Calculated properties

r2SCAN+rVV10 predicts that the band of the Hf-Cl stretch of Cl bonded to Hf (one mode per cell) at the reacting site after the step O-HfCl3* + H2O → O-HfCl2(OH)* + HCl (earlier: HfCl4 binds at O-H and loses Cl as HCl) on (101) surface of α-cristobalite SiO2 with 4.9 Q³ silanols/nm² (1.6 nm² cell) (remark: the product may have lower forms; less sure, as it couples to atoms that were held) has a share of the named motion in the band of 77 %.

r2SCAN+rVV10 gives the band of the wag of SiH2 bonded to C and Si (mixed with the C-Si stretch of SiH2 bonded to C and Si; one mode per cell) at the reacting site after the step Si2H6(g) → Si2H5* + H* (at the two atoms of one dimer (bare Si and bare C)) on bare Si(001)-2×1 (2.4 nm² cell) (remark: the product may have lower forms) a share of the named motion in the band of 32 %.

r2SCAN+rVV10 gives the band of the bend of CH bonded to two C and Hf (mixed with the C-C stretch of CH bonded to two C and Hf; the 3rd highest in wavenumber of 5 such; 2 modes per cell) at the reacting site after the step N-H* + HfCp(NMe2)3 → N-Hf(C5H5)(NMe2)2* + HNMe2 on β-Si3N4(0001) with 6.0 NH2 and 6.0 NH per nm² (1.5 nm² cell) (remark: the product may have lower forms) a share of the named motion in the band of 57 %.

r2SCAN+rVV10 gives the band of the bend of OH bonded to two Al and Hf (mixed with the rock of CH3 bonded to O; the highest in wavenumber of 3 such; one mode per cell) at the reacting site after the step O-H* + Hf(MeCp)2Me(OMe) → O-Hf(MeCp)2(OMe)* + CH4 on hydroxylated α-Al2O3(0001) with a bridging OH density of 15.3 nm⁻² (1.4 nm² cell) (remark: the product may have lower forms) a share of the named motion in the band of 40 %.

r2SCAN+rVV10 predicts that the band of the umbrella of CH3 bonded to Al and Si (mixed with the umbrella of CH3 bonded to Si; one mode per cell) at the reacting site after the step SiMe3(NMe2) → SiMe3* + NMe2* on bare AlN(10-10) (0.9 nm² cell) (remark: the product may have lower forms) has a share of the named motion in the band of 54 %.

r2SCAN+rVV10 gives the band of the torsion of OH bonded to Hf (the lower in wavenumber of 2 such; one mode per cell) at the reacting site after the step O-H* + HfI4 → O-HfI3* + HI on hydroxylated monoclinic HfO2(-111), with 2.3 terminal OH and 2.3 bridging OH per nm² (1.3 nm² cell) (remark: the product may have lower forms; less sure, as it couples to atoms that were held) a share of the named motion in the band of 76 %.

r2SCAN+rVV10 predicts that the band of the wag of OH2 bonded to Ga (mixed with the bend of OH bonded to Ga; the higher in wavenumber of 2 such; 2 modes per cell) on GaN(0001) with OH and H2O coadsorbed in a 3:1 ratio and occupying all top-layer Ga sites (1.0 nm² cell) (remark: the slab has an unscreened polarization field) has a share of the named motion in the band of 70 %.

r2SCAN+rVV10 gives the band of the rock of GeH3 bonded to Si (mixed with the motion of the slab's own bonds; 2 modes per cell) at the reacting site after the step GeH4(g) → GeH3* + H* (at the two atoms of one dimer (bare Si and bare Si)) on clean Si0.25Ge0.75(001)-2×1 (2.5 nm² cell) (remark: the product may have lower forms) a share of the named motion in the band of 69 %.